First-principles data

Ag2 Al1 Cd1 Cs1 S4 [P2/c]; r²SCAN+rVV10; rigidity modulus 7 GPa; elastic modulus (E) 18 GPa
Al6 Au2 Co5 [R-3m]; r2SCAN; rigidity modulus 81 GPa; elastic modulus (E) 208 GPa